ordered Ta0.25Nb0.75O2 (C2/m) / GGA-PBEsol / density of electronic states g(E) within roughly 0.4 eV on either side of the Fermi level 0.472 states/eV per atom